Computed values

Calculations on an added Hf atom (bonded to 6 O at 1.98 to 2.22 Å; 1.1 Å into the amorphous SiO2 from the interface) at interstitial Hf (charge 0; 1.1 Å into the amorphous SiO2 from the interface) in a stack of interface model of monoclinic HfO2(001) on a-SiO2 with PBEsol ΔSCF on HSE06 geometries (remark: atoms' shifts narrowly missed their lab check; one small model of the interface; includes a wider rearrangement of the stack; atoms move off their sites; the frozen core made Hf's shifts 21% too large in test molecules; includes this model's interface dipole) yield a Hf 4f core-level shift relative to the mean binding energy inside the defect-free monoclinic HfO2 of 0.11 eV, an initial-state Hf 4f binding-energy shift with respect to the mean peak position inside the monoclinic HfO2 without the defect of -0.11 eV and a core-hole screening contribution to the Hf 4f binding energy shift, referenced to the average over interior sites of defect-free m-HfO2 of 0.22 eV.
Calculations on an In atom (neighbours O at 2.11, 2.13, 2.16, 2.19 and 2.21 Å; nearest metal Zn at 3.17 Å; 2.5 Å from the defect) at interstitial H (charge +1; as a hydroxyl; nearest metals Zn at 2.5 Å, In at 2.5 Å, Ga at 2.6 Å, Zn at 2.7 Å and Zn at 3.0 Å) in amorphous multicomponent oxide with In, Ga and Zn cations in a mole ratio of 5:1:6 with HSE06 ΔSCF on r2SCAN geometries (remark: not checked against measurements; a learned potential made the glass; includes a lasting rearrangement of the glass; without the cell's charged background, about 0.2 eV higher per unit of positive charge) yield a core-electron binding energy shift ΔCEBE of In 3d from the In mean in the defect-free film of 0.58 eV.